DFT results

[rev-vdW-DF2] the reaction CH2C(O)O* + O* → CHC(O)O* + OH* on Ru(10-15) (remark: not checked against measurements): ΔE of reaction with adsorbates at infinite separation = 0.36 eV
[RPBE//rev-vdW-DF2] C₂H₆* dissociation to 2 CH₃* on Mo(110) (remark: not checked against measurements): ΔE of reaction with adsorbates at infinite separation = -0.38 eV
[optB88-vdW//r2SCAN+rVV10] amorphous SiO₂ with 4.1 OH per 100 Å² of surface, reaction O-H* + MoCl5 → O-MoCl4* + HCl at a full inhibitor layer of butylphosphonic acid (bound by BuPO3H2 + OH* → PC4H10O3* + H2O; 3.4 per nm²), less one molecule per cell,, 1.45 nm² surface unit cell (remark: not checked against measurements; one patch of a glass that a learned potential made; the slab has a lower form): energy of the adsorbed products relative to the separated reactants = -1.12 eV
[rev-vdW-DF2] Ti(NH)Br₂* → TiNBr₂* + H* on N/Ti-terminated TiN(100) (remark: this method puts whole depositions too far uphill): ΔE of reaction with adsorbates at infinite separation = 0.74 eV
[optB88-vdW//rev-vdW-DF2] ZnCl₂(ads) → ZnCl(ads) + Cl(ads) on the Rh(111) surface (remark: this method puts whole depositions too far uphill): ΔE of reaction with adsorbates at infinite separation = -0.29 eV